MACE-MPA-0 (machine-learned potential) predicts that monoclinic MgCaPO4F in C2/c, monoclinic (+1.12% shear strain between [100] and [010]) has an E_strained − E_unstrained of -0.290 meV/atom and a shear stress τ of 0.188 GPa.

r²SCAN gives hexagonal magnesium molybdenum nitride (MgMoN2) in P63/mmc, hexagonal (+2% uniaxial strain along [0001], other dimensions held) an E_strained − E_unstrained of 6.324 meV/atom and a stress along the uniaxial loading direction (positive for tension) of 10.66 GPa.

r²SCAN+rVV10 predicts that rhombohedral ordered ZnS0.5Te0.5 in R3m, rhombohedral (+5.4% shear strain between [0001] and [1-100]) has an E_strained − E_unstrained of 5.431 meV/atom and a shear stress τ of 1.383 GPa.

LDA gives tetragonal ordered Mg0.5Zn0.5Te in P-4m2, tetragonal (-2.25% biaxial strain in the (001) plane, other dimensions held) an E_strained − E_unstrained of 9.733 meV/atom and a ⟨σ_∥⟩ (tension positive) of -2.427 GPa.

GGA-PBEsol gives ScAl2CNO in R-3m (+1.5% uniaxial strain along [11-20]) an E_strained − E_unstrained of 2.441 meV/atom and a stress along the uniaxial loading direction (positive for tension) of 4.677 GPa.

MACE-MPA-0+D3(BJ) (machine-learned potential) predicts that kesterite Cu2ZnGeS4 in I-4 (+3% biaxial strain in the (110) plane) has an E_strained − E_unstrained of 14.46 meV/atom and a ⟨σ_∥⟩ (tension positive) of 4.119 GPa.

MS2 predicts that CsKBrI in R3m (+2% uniaxial strain along [0001], other dimensions held) has an E_strained − E_unstrained of 0.884 meV/atom and a stress along the uniaxial loading direction (positive for tension) of 0.349 GPa.

r²SCAN predicts that tetragonal Sr2Ca2SbBiO in I4mm, tetragonal (+2% uniaxial strain along [001], other dimensions held) has an E_strained − E_unstrained of 2.674 meV/atom and a stress along the uniaxial loading direction (positive for tension) of 1.450 GPa.

r²SCAN gives cubic beryllium zinc selenide (Be3ZnSe4) in P-43m, cubic (+1% biaxial strain in the (110) plane) an E_strained − E_unstrained of 1.821 meV/atom and a ⟨σ_∥⟩ (tension positive) of 1.624 GPa.

PET-OMat-S (machine-learned potential) gives hexagonal gallium nitride (+2% biaxial strain in the (10-10) plane, other dimensions held) an E_strained − E_unstrained of 11.90 meV/atom and a ⟨σ_∥⟩ (tension positive) of 7.676 GPa.

PET-OMAD-S+D3(BJ) (machine-learned potential) predicts that trigonal zirconium tin platinum sulfide (ZrSnPtS6) in P3m1, trigonal (+2.25% shear strain between [1-100] and [0001]) (remark: doubtful: it relaxed to a cell whose proportions differ from the given one's by over 8%) has an E_strained − E_unstrained of 0.686 meV/atom and a shear stress τ of 0.484 GPa.

GGA-PBEsol gives tetragonal Ca2SrBaSb2O in I4mm, tetragonal (-3.6% biaxial strain in the (001) plane, other dimensions held) an E_strained − E_unstrained of 31.30 meV/atom and a ⟨σ_∥⟩ (tension positive) of -5.388 GPa.

optB88-vdW gives 3R-CuYO2 (+2% uniaxial strain along [11-20], other dimensions held) an E_strained − E_unstrained of 3.135 meV/atom and a stress along the uniaxial loading direction (positive for tension) of 3.499 GPa.

HSE06 predicts that tetragonal cobalt gallium germanide (Co4Ga3Ge) in P4/mmm, tetragonal (+1% uniaxial strain along [110]) (remark: doubtful) has an E_strained − E_unstrained of 0.707 meV/atom and a stress along the uniaxial loading direction (positive for tension) of 1.829 GPa.

GGA-PBEsol predicts that triclinic ZnMgSeS in P1, triclinic (-2.4% biaxial strain in the (001) plane) has an E_strained − E_unstrained of 6.854 meV/atom and a ⟨σ_∥⟩ (tension positive) of -2.055 GPa.

HSE06 gives rhombohedral Ga2In3P2Sb3 in R3m, rhombohedral (-0.5% uniaxial strain along [0001]) an E_strained − E_unstrained of 0.226 meV/atom and a stress along the uniaxial loading direction (positive for tension) of -0.501 GPa.

optPBE-vdW gives chalcopyrite zinc tin antimonide (+3.6% biaxial strain in the (001) plane, other dimensions held) an E_strained − E_unstrained of 20.88 meV/atom and a ⟨σ_∥⟩ (tension positive) of 2.638 GPa.

r²SCAN+D3(BJ) gives delta-AuSn in P63/mmc (-2.4% biaxial strain in the (0001) plane) (remark: doubtful) an E_strained − E_unstrained of 14.77 meV/atom.

PET-OMAD-S+D3(BJ) (machine-learned potential) predicts that cubic rubidium magnesium chloride (RbMgCl3) in Pm-3m, cubic (-0.5% biaxial strain in the (110) plane) has an E_strained − E_unstrained of 0.279 meV/atom and a ⟨σ_∥⟩ (tension positive) of -0.386 GPa.

r²SCAN predicts that monoclinic AlGa3N2P2 in Cm, monoclinic (+1.5% uniaxial strain along [010], other dimensions held) has an E_strained − E_unstrained of 2.488 meV/atom and a stress along the uniaxial loading direction (positive for tension) of 3.436 GPa.

PET-OMAD-S (machine-learned potential) gives AlN in F-43m (+2.4% shear strain between [001] and [110]) an E_strained − E_unstrained of 3.066 meV/atom and a shear stress τ of 3.925 GPa.

PET-OMAD-S (machine-learned potential) predicts that β-tellurium trioxide (+3% uniaxial strain along [0001]) has an E_strained − E_unstrained of 5.335 meV/atom and a stress along the uniaxial loading direction (positive for tension) of 4.773 GPa.

MACE-MPA-0+D3(BJ) (machine-learned potential) gives monoclinic strontium zirconium titanium oxide (Sr2ZrTiO6) in C2/m, monoclinic (+1.6% biaxial strain in the (001) plane) an E_strained − E_unstrained of 6.027 meV/atom and a ⟨σ_∥⟩ (tension positive) of 4.542 GPa.

HSE06 gives Sn2GeSi2 in R-3m (-1.6% biaxial strain in the (0001) plane) an E_strained − E_unstrained of 6.343 meV/atom and a ⟨σ_∥⟩ (tension positive) of -2.342 GPa.

EAM (force field) predicts that B2 FeCo in Pm-3m, cubic (-1% biaxial strain in the (111) plane) has an E_strained − E_unstrained of 2.941 meV/atom and a ⟨σ_∥⟩ (tension positive) of -4.208 GPa.

r²SCAN predicts that rhombohedral Cd4HgSTe4 in R3m, rhombohedral (-0.8% biaxial strain in the (0001) plane) has an E_strained − E_unstrained of 0.980 meV/atom and a ⟨σ_∥⟩ (tension positive) of -0.599 GPa.

rVV10 gives orthorhombic ordered Si0.5Ge0.5Cl2 in Pmn21, orthorhombic (+3% biaxial strain in the (100) plane) an E_strained − E_unstrained of 2.995 meV/atom and a ⟨σ_∥⟩ (tension positive) of 0.514 GPa.

PET-OMat-S (machine-learned potential) gives wurtzite zinc telluride (+1.5% uniaxial strain along [11-20]) an E_strained − E_unstrained of 1.117 meV/atom and a stress along the uniaxial loading direction (positive for tension) of 0.799 GPa.

PET-OMAD-S (machine-learned potential) predicts that orthorhombic Sn2GePb5 in Cmm2, orthorhombic (+3% biaxial strain in the (001) plane) has an E_strained − E_unstrained of 6.380 meV/atom and a ⟨σ_∥⟩ (tension positive) of 0.890 GPa.

r²SCAN+D3(BJ) predicts that AgAuAl2O4 in P-6m2 (+3% uniaxial strain along [0001]) has an E_strained − E_unstrained of 13.70 meV/atom and a stress along the uniaxial loading direction (positive for tension) of 13.47 GPa.

PET-MAD-S 1.6 (machine-learned potential) predicts that rhombohedral ordered Cd0.5Zn0.5Te in R3m, rhombohedral (+6.75% shear strain between [1-100] and [0001]) has an E_strained − E_unstrained of 6.398 meV/atom and a shear stress τ of 0.953 GPa.

PET-OMat-S (machine-learned potential) gives perovskite lanthanum lutetium oxide (-2% uniaxial strain along [100]) an E_strained − E_unstrained of 3.519 meV/atom and a stress along the uniaxial loading direction (positive for tension) of -3.806 GPa.